InScS3 (P63/mmc), (10-10) surface, 7.2 Å film; PET-OMat-S (machine-learned potential); E_surf 0.32 J/m²